crystal & symmetry & case & functional & remark & result \\
\hline
Zn4SnTe5 & R-3m & - & PET-MAD-S 1.6 (machine-learned potential) & - & volume 25.1 Å³ per atom \\
WMoO$_{5}$ & Amm2 & - & MACE-MPA-0 (machine-learned potential) & - & lowest optical phonon at the zone centre (negative if imaginary) 69.47 cm⁻¹ \\
InPdHfLi & F$\bar{4}$3m & - & SevenNet-l3i5 (machine-learned potential) & - & bulk modulus 101 GPa \\
Pb6CdSe7 & I4/mmm & +0.5% biaxial strain in the (110) plane & GW (G₀W₀@r2SCAN) & doubtful: the step to a band edge, which was taken from another method's bands, may not hold here & calculated band gap 0.94 eV \\
B2 RuTi & Pm$\bar{3}$m & shear strain of +6.75% between the [001] and [110] directions & HSE & - & density of states within about 0.2 eV of the Fermi level 0.163 states/eV per atom; mean Fermi velocity 8.208 10⁵ m/s; energy relative to the unstrained cell 22.80 meV/atom; shear stress 7.602 GPa \\
Pd$_{3}$S & Cmcm & - & BEEF-vdW & - & volume 16.4 Å³ per atom \\
Au3Ag & P-6m2 & - & EAM (force field) & - & volume 17.0 Å³ per atom \\
MgAgInSn & P3m1 & - & r²SCAN & - & volume 24.5 Å³ per atom \\
GaAlBP3 & Imm2 & - & GW (G₀W₀@HSE06) & - & calculated band gap 1.74 eV \\
Li3NbO4 & I4/mmm & +1.5% biaxial strain in the (110) plane & r²SCAN & - & strain normal to the (110) plane -0.667 % \\
SnCdMg$_{2}$S$_{4}$ & R3m & with the lattice vectors of Mg$_{2}$CdZnS$_{4}$ & GGA-PBEsol & - & lowest optical phonon at the zone centre (negative if imaginary) 81.52 cm⁻¹ \\
Zn$_{3}$MgS$_{2}$Se$_{2}$ & R3m & - & GGA-PBEsol & - & lowest optical phonon at the zone centre (negative if imaginary) -74.84 cm⁻¹ \\